| Formula | Symmetry | Case | Theory | Remark | Result |
|---|---|---|---|---|---|
| tetragonal Mn4Ni5 | #139 | biaxially strained by +3% in the (001) plane | DFT-r2SCAN | not the ground state | density of states within about 0.2 eV of the Fermi level 0.620 states/eV per atom; spin polarisation near the Fermi level -47.48 %; largest spin moment on one atom 3.772 μB |
| Ca2Rh | Fm-3m | - | DFT-PBEsol | - | formation energy -0.17 eV per atom |